1. amorphous In-Ga-Zn oxide (In:Ga:Zn = 3:2:1), O atom (bonded to 2 In, 1 Ga and 1 Zn at 1.81 to 2.47 Å), defect-free, quenched sample 5: HSE06 on r²SCAN geometries (remark: such values missed their lab check; a learned potential made the glass) C_Q(¹⁷O) 3.47 MHz
2. In-Ga-Zn oxide (amorphous, 1:2:1 metal atomic ratio), O atom (bonded to 1 In and 2 Ga; 3.20 Å from the defect) at an O vacancy (charge 0; the missing O was bonded to 1 In and 2 Ga; nearest metals Ga at 1.4 Å, Ga at 1.5 Å, In at 3.3 Å, In at 3.4 Å and Ga at 3.5 Å): LAK on r²SCAN geometries (remark: such values missed their lab check; a learned potential made the glass; includes a lasting rearrangement of the glass) C_Q(¹⁷O) 4.94 MHz
3. amorphous In-Ga oxide (In:Ga = 3:1), O atom (bonded to 4 In; 2.35 Å from the defect) at an O vacancy (charge +2; the missing O was bonded to 3 In and 1 Ga; nearest metals In at 2.1 Å, In at 2.2 Å, In at 2.6 Å, Ga at 2.6 Å and In at 3.6 Å): r2SCAN meta-GGA (remark: such values missed their lab check; a learned potential made the glass) C_Q(¹⁷O) -1.19 MHz, quadrupolar asymmetry parameter η_Q 0.55
4. amorphous Ga2O3, O atom (bonded to 4 Ga at 1.96 to 2.11 Å), defect-free, quenched sample 7: r2SCAN meta-GGA (remark: such values missed their lab check; a learned potential made the glass) C_Q(¹⁷O) -1.24 MHz, quadrupolar asymmetry parameter η_Q 0.88
5. In-Ga-Zn oxide (amorphous, 1:4:1 metal atomic ratio), O atom (bonded to 1 In, 1 Ga and 2 Zn at 1.88 to 2.42 Å), quenched, defect-free, sample ID 3: r2SCAN meta-GGA (remark: such values missed their lab check; a learned potential made the glass) C_Q(¹⁷O) 4.64 MHz, quadrupolar asymmetry parameter η_Q 0.33
6. amorphous indium gallium oxide with an atomic In:Ga ratio of 1:2, O atom (of a hydroxyl; neighbours Ga at 1.88 Å (which has 4 O), In at 2.21 Å (5 O); H at 0.975 Å; 0.97 Å from the defect) at interstitial H (charge -1; as a hydroxyl; nearest metals Ga at 2.4 Å, Ga at 2.5 Å, Ga at 2.8 Å, In at 2.9 Å and In at 3.2 Å): HSE06 on r²SCAN geometries (remark: such values missed their lab check; a learned potential made the glass; metals trap two of the electrons, and in HSE06 such forms are almost never as stable as charge +1; includes a lasting rearrangement of the glass; the sign means little, as η is near 1) C_Q(¹⁷O) 6.90 MHz, quadrupolar asymmetry parameter η_Q 1
7. amorphous indium zinc oxide with an atomic In:Zn ratio of 5:1, O atom (bonded to 3 In and 1 Zn; 2.97 Å from the defect) at an O vacancy (charge +2; the missing O was bonded to 4 In; nearest metals In at 1.8 Å, In at 2.4 Å, In at 2.9 Å, In at 3.0 Å and Zn at 3.2 Å): LAK on r²SCAN geometries (remark: such values missed their lab check; a learned potential made the glass) C_Q(¹⁷O) -2.71 MHz
8. amorphous gallium zinc oxide with an atomic Ga:Zn ratio of 1:2, O atom (bonded to 2 Ga and 2 Zn at 1.87 to 2.28 Å), quenched, defect-free, sample ID 6: r2SCAN meta-GGA (remark: such values missed their lab check; a learned potential made the glass) C_Q(¹⁷O) -4.66 MHz, quadrupolar asymmetry parameter η_Q 0.75
9. amorphous gallium zinc oxide with an atomic Ga:Zn ratio of 1:1, O atom (bonded to 2 Ga and 2 Zn; 2.79 Å from the defect) at interstitial H (charge -1; as H on metal; nearest metals Zn at 1.6 Å, Zn at 1.7 Å, Ga at 2.8 Å, Ga at 3.3 Å and Zn at 3.4 Å): LAK on r²SCAN geometries (remark: such values missed their lab check; a learned potential made the glass; usually not the lowest form at this charge; includes a lasting rearrangement of the glass) C_Q(¹⁷O) 1.77 MHz
10. amorphous indium gallium oxide with an atomic In:Ga ratio of 2:1, O atom (bonded to 2 In and 1 Ga at 1.87 to 2.10 Å) (the higher in coupling of 2 such), quenched, defect-free, sample ID 6: HSE06 on r²SCAN geometries (remark: such values missed their lab check; a learned potential made the glass) C_Q(¹⁷O) 4.92 MHz
11. In-Ga-Zn oxide (amorphous, 2:1:3 metal atomic ratio), O atom (bonded to 2 In and 1 Ga at 1.87 to 2.12 Å), quenched, defect-free, sample ID 4: HSE06 on r²SCAN geometries (remark: such values missed their lab check; a learned potential made the glass; the sign means little, as η is near 1) C_Q(¹⁷O) 5.44 MHz
12. amorphous indium gallium oxide with an atomic In:Ga ratio of 1:5, O atom (bonded to 3 Ga; 2.76 Å from the defect) at an O vacancy holding one H (charge -1; as H on metal; the missing O was bonded to 3 Ga; nearest metals Ga at 2.0 Å, Ga at 2.2 Å, Ga at 2.2 Å, Ga at 3.4 Å and In at 3.5 Å): LAK on r²SCAN geometries (remark: such values missed their lab check; a learned potential made the glass; it may ionize in a larger cell; metals trap two of the electrons, and in HSE06 such forms are almost never as stable as charge +1) C_Q(¹⁷O) 4.46 MHz
13. In-Ga-Zn oxide (amorphous, 1:3:6 metal atomic ratio), O atom (bonded to 3 Ga; 3.63 Å from the defect) at an O vacancy holding one H (charge -1; as H on metal; the missing O was bonded to 1 In, 1 Ga and 2 Zn; nearest metals Zn at 1.6 Å, Zn at 1.8 Å, Ga at 2.2 Å, In at 2.3 Å and Zn at 2.6 Å): HSE06 on r²SCAN geometries (remark: such values missed their lab check; a learned potential made the glass; it may ionize in a larger cell; metals trap two of the electrons, and in HSE06 such forms are almost never as stable as charge +1) C_Q(¹⁷O) 4.88 MHz
14. amorphous In-Zn oxide (In:Zn = 1:1), O atom (bonded to 1 In and 3 Zn; 3.73 Å from the defect) at interstitial H (charge -1; as a hydroxyl; nearest metals In at 2.6 Å, Zn at 2.6 Å, In at 2.6 Å, In at 2.9 Å and Zn at 2.9 Å): r2SCAN meta-GGA (remark: such values missed their lab check; a learned potential made the glass; metals trap two of the electrons, and in HSE06 such forms are almost never as stable as charge +1; includes a lasting rearrangement of the glass) C_Q(¹⁷O) 3.61 MHz, quadrupolar asymmetry parameter η_Q 0.40
15. In-Ga-Zn oxide (amorphous, 3:1:1 metal atomic ratio), O atom (bonded to 2 In and 2 Zn; 2.97 Å from the defect) at an O vacancy holding one H (charge +1; as H on metal; the missing O was bonded to 3 In and 1 Zn; nearest metals In at 2.1 Å, In at 2.2 Å, Zn at 2.6 Å, In at 2.7 Å and Zn at 2.9 Å): HSE06 on r²SCAN geometries (remark: such values missed their lab check; a learned potential made the glass) C_Q(¹⁷O) 3.34 MHz
16. amorphous gallium zinc oxide with an atomic Ga:Zn ratio of 2:1, O atom (bonded to 3 Ga and 1 Zn; to 2 Ga and 1 Zn without the defect; 3.85 Å from the defect) at interstitial H (charge -1; as H on metal; nearest metals Ga at 1.5 Å, Zn at 2.4 Å, Ga at 2.5 Å, Ga at 2.9 Å and Ga at 3.3 Å): LAK on r²SCAN geometries (remark: such values missed their lab check; a learned potential made the glass; usually not the lowest form at this charge) C_Q(¹⁷O) 3.06 MHz